According to PBEsol, Au2RuBr6 (gold ruthenium bromide) (R-3) (remark: doubtful: it includes the strain energy of another functional's geometry) has an E_f of -0.23 eV/atom.

At the PBEsol level, Al2Ga2InP3Sb2 (Cm) shows an E_f of -0.26 eV/atom.

According to PBEsol, CsAgSn2O3 (C2) has an E_f of -1.02 eV/atom.

At the r²SCAN+rVV10 level, TiRh2Li (P4/mmm) shows an E_f of -0.65 eV/atom.

According to RPA@r²SCAN, Li2AlRhO4 (lithium aluminum rhodium oxide) (P2/m) has an E_f of -2.22 eV/atom.

According to PET-OMAD-S (machine-learned potential), Hf2Pt2GaSb (hafnium platinum gallium antimonide) (I-42d) has an E_f of -0.96 eV/atom.

At the SevenNet-0 (machine-learned potential) level, intermetallic V2Ag5Au3 (Amm2) (remark: doubtful: it relaxed to a cell whose proportions differ from the given one's by over 8%) shows an E_f of 0.11 eV/atom.

At the r²SCAN+rVV10 level, Sc2ZrN2 (scandium zirconium nitride) (R-3m) (remark: doubtful: it includes the strain energy of another functional's geometry) shows an E_f of -1.77 eV/atom.

According to r²SCAN+SOC, intermetallic Mg4RhAu (P4/mmm) (remark: doubtful: it includes the strain energy of another functional's geometry) has an E_f of -0.45 eV/atom.

At the r²SCAN+D3(BJ)-ATM level, Cs2GeF2Cl4 (I4/mmm) shows an E_f of -2.13 eV/atom.

According to HSE06, Ca2NbO3 (calcium niobium oxide) (C2/m) has an E_f of -2.41 eV/atom.

According to AM05, Bi4TeSe5 (Cm) (remark: doubtful: it includes the strain energy of another functional's geometry) has an E_f of -0.36 eV/atom.

At the SCAN level, InAl3P2As2 (Pmm2) (remark: doubtful: it includes the strain energy of another functional's geometry) shows an E_f of -0.58 eV/atom.

At the r²SCAN level, MgCd3SSe3 (Pm) shows an E_f of -0.96 eV/atom.

At the r²SCAN level, TiSnTe (titanium tin telluride) (P4/nmm) shows an E_f of -0.45 eV/atom.

According to HSE06, Y2SiS (I41/amd) (remark: doubtful: it includes the strain energy of another functional's geometry) has an E_f of -1.60 eV/atom.